With DFT-r2SCAN, we obtain for a (100) slab of S<sub>4</sub>Y<sub>2</sub>Zn (space group Pnma) (terminated by Y over 2 S) a surface energy of 0.83 J/m².
With DFT-r2SCAN, we obtain for paired Ir-on-Mo and Mo-on-Ir antisites in IrMoO<sub>6</sub> (space group P2<sub>1</sub>/c) (charge: 0) an energy to exchange two nearby atoms of 0.13 eV.